When Sr8Ir4Co3Pt (space group R3m) is calculated with r²SCAN, the net magnetic moment μ is 0.4 μB per atom.

When SrFeO2Cl (space group C2/m, #12) is calculated with HSE (remark: not the ground state), the net magnetic moment μ is 1.0 μB per atom.

We ran HISS on the (001) surface of Na2Li2IrO4 (space group C2/m) (18.0 Å film) and found that its net magnetic moment μ is 0.1 μB per atom.

When a (11-20) thin film of In2AuCoSb2 (thickness: approx. 9 Å, indexing: ordered cell, substitution: Ag for outermost In) is calculated with HSE, the net magnetic moment μ is 0.3 μB per atom.

We ran GGA-PBEsol on a (1 0 1)-oriented Mg2Sc2Co surface (space group I4/mmm, #139) (slab thickness = 12.3 Å) and found that its net magnetic moment μ is 0.0 μB per atom.

When MnFe2Ni (space group I4/mmm, #139) is calculated with GGA-PBEsol (remark: doubtful), the net magnetic moment μ is 0.5 μB per atom.

When a (100) film of NbMo2Al8 (about 14 Å thick (on the ordered crystal's own axes), with Co for the outermost Al) is calculated with HSE, the net magnetic moment μ is 0.1 μB per atom.

When a (1 1 0)-oriented RuFe2Al3 surface (space group P4/mmm, #123) (slab thickness = 8.2 Å) is calculated with HISS (remark: doubtful: the cells may be in different spin or electronic states, so their differences needn't come from the stated change), the net magnetic moment μ is 1.0 μB per atom.